{"formula": "Ti3Co2NiSi3", "sg": "Cm", "xc": "SevenNet-0 (machine-learned potential)", "K0 [GPa]": 160}
{"formula": "anti-K2NiF4-type Ca4As2O", "xc": "GGA-PBEsol", "V/N [Å3/atom]": 22.2}
{"formula": "ZrMo3Se6Te2", "sg": "P3m1, no. 156", "xc": "HSE", "remark": "doubtful: it includes the strain energy of another functional's geometry", "enthalpy of formation [eV per atom]": -0.57}
{"formula": "Ba2ZnSeO6", "sg": "Fm-3m, no. 225", "xc": "HSE", "remark": "doubtful: it includes the strain energy of another functional's geometry", "enthalpy of formation [eV per atom]": -1.81}
{"formula": "BaInAlO4", "sg": "I4mm", "xc": "r²SCAN", "electron effective mass m* [m₀]": 0.32}
{"formula": "NbRuFeIn", "sg": "F-43m", "case": "-1.5% biaxial strain in the (001) plane", "xc": "r²SCAN", "remark": "doubtful: the gap is so narrow that the bands may be crossed or inverted", "theoretical E_gap [eV]": 0.05}
{"formula": "intermetallic Hf3Ru4Zn", "sg": "R-3m, no. 166", "xc": "PET-OMat-S (machine-learned potential)", "V/N [Å3/atom]": 16.2}
{"formula": "intermetallic LiSc4Ir2", "sg": "R-3m, no. 166", "xc": "GGA-PBEsol", "remark": "without LO-TO splitting", "highest optical phonon frequency at Γ [cm^-1]": 401}
{"formula": "C6H8O4", "sg": "P1, no. 1", "case": "pressurized to 4 GPa", "xc": "rVV10", "V/N [Å3/atom]": 7.5}
{"formula": "intermetallic Pd3Co2In2", "sg": "C2/m, no. 12", "case": "(100) biaxial strain, ε = +1.5%", "xc": "r²SCAN", "DOS near EF (about ±0.2 eV) [states/eV per atom]": 0.481, "spin polarisation of the electronic states near the Fermi level [%]": -35.02, "highest spin magnetic moment among all atomic sites [μ_B]": 1.929}
{"formula": "Pb2Ge3C", "sg": "P3m1", "xc": "HSE", "theoretical E_gap [eV]": 0.00}
{"formula": "K2Au2SnTe4", "sg": "C222", "xc": "GGA-PBEsol", "remark": "without LO-TO splitting", "highest optical phonon frequency at Γ [cm^-1]": 179}
{"formula": "rubidium lithium sulfide RbLi3S2", "sg": "C2/m, no. 12", "xc": "PET-MAD-S 1.6 (machine-learned potential)", "V/N [Å3/atom]": 20.8}
{"formula": "RbVCl6", "sg": "C2/m", "xc": "sX-LDA", "theoretical smallest valence-to-conduction band gap at the same k-point [eV]": 1.780}
{"formula": "intermetallic PtCuAl6", "sg": "P4/mmm, no. 123", "case": "pressurized to 3 GPa", "xc": "r²SCAN", "DOS near EF (about ±0.2 eV) [states/eV per atom]": 0.337}
{"formula": "MnFe2Pt2Ni5", "sg": "P4/mmm", "case": "-1% uniaxial strain along [100]", "xc": "GGA-PBEsol", "DOS near EF (about ±0.2 eV) [states/eV per atom]": 1.282, "spin polarisation of the electronic states near the Fermi level [%]": -22.62, "highest spin magnetic moment among all atomic sites [μ_B]": 3.064, "elastic strain energy [meV per atom]": 0.986, "uniaxial tensile stress (negative in compression) [GPa]": -2.592}